Simulation summary

At the r2SCAN+rVV10 on rescaled r2SCAN geometries level, O trapped at a vacancy of Ni in Al3Ni2 (P-3m1) (remark: not checked against measurements) shows a log₁₀(N_vac/N_host) for a trapped O fraction of 0.5 at T = 100 °C of -14.9, a log₁₀(N_vac/N_host) for a trapped O fraction of 0.5 at T = 400 °C of -8.3 and a log₁₀(N_vac/N_host) for a trapped O fraction of 0.5 at T = 800 °C of -5.3. At the r2SCAN+rVV10 on rescaled r2SCAN geometries level, O trapped at a vacancy of Al in scandium trialuminide (Pm-3m) (remark: not checked against measurements) shows a log₁₀(N_vac/N_host) for a trapped O fraction of 0.5 at T = 100 °C of -6.0, a log₁₀(N_vac/N_host) for a trapped O fraction of 0.5 at T = 400 °C of -3.6 and a log₁₀(N_vac/N_host) for a trapped O fraction of 0.5 at T = 800 °C of -2.5. According to RPBE on rescaled r2SCAN geometries, O trapped at a vacancy of W in tungsten carbide (P-6m2) (remark: not checked against measurements) has a log₁₀(N_vac/N_host) for a trapped O fraction of 0.5 at T = 100 °C of -56.3, a log₁₀(N_vac/N_host) for a trapped O fraction of 0.5 at T = 400 °C of -31.9 and a log₁₀(N_vac/N_host) for a trapped O fraction of 0.5 at T = 800 °C of -20.6. According to r2SCAN+rVV10 on rescaled r2SCAN geometries, O trapped at a vacancy of Ti in TiAl3 (I4/mmm) (remark: not checked against measurements) has a log₁₀(N_vac/N_host) for a trapped O fraction of 0.5 at T = 100 °C of -14.9, a log₁₀(N_vac/N_host) for a trapped O fraction of 0.5 at T = 400 °C of -8.4 and a log₁₀(N_vac/N_host) for a trapped O fraction of 0.5 at T = 800 °C of -5.5. At the r2SCAN level, O trapped at a vacancy of Hf in hafnium nitride (Fm-3m) (remark: not checked against measurements; a site further from the vacancy may bind it more) shows a log₁₀(N_vac/N_host) for a trapped O fraction of 0.5 at T = 100 °C of -2.0, a log₁₀(N_vac/N_host) for a trapped O fraction of 0.5 at T = 400 °C of -1.6 and a log₁₀(N_vac/N_host) for a trapped O fraction of 0.5 at T = 800 °C of -1.4. According to r2SCAN+rVV10 on rescaled r2SCAN geometries, O trapped at a vacancy of Ti in AlCTi2 (P6_3/mmc) (remark: not checked against measurements; the lone vacancy reconstructs, with one Al atom moved from its own site to a site of Ti) has a log₁₀(N_vac/N_host) for a trapped O fraction of 0.5 at T = 100 °C of -9.7, a log₁₀(N_vac/N_host) for a trapped O fraction of 0.5 at T = 400 °C of -5.7 and a log₁₀(N_vac/N_host) for a trapped O fraction of 0.5 at T = 800 °C of -3.8. At the PBEsol on rescaled r2SCAN geometries level, O trapped at a vacancy of Ru in Al3Ru2 (I4/mmm) (remark: not checked against measurements) shows a log₁₀(N_vac/N_host) for a trapped O fraction of 0.5 at T = 100 °C of -34.5, a log₁₀(N_vac/N_host) for a trapped O fraction of 0.5 at T = 400 °C of -19.1 and a log₁₀(N_vac/N_host) for a trapped O fraction of 0.5 at T = 800 °C of -12.1. According to RPBE on rescaled r2SCAN geometries, O trapped at a vacancy of Si in RuSi (Pm-3m) (remark: not checked against measurements) has a log₁₀(N_vac/N_host) for a trapped O fraction of 0.5 at T = 100 °C of -13.4, a log₁₀(N_vac/N_host) for a trapped O fraction of 0.5 at T = 400 °C of -7.4 and a log₁₀(N_vac/N_host) for a trapped O fraction of 0.5 at T = 800 °C of -4.6.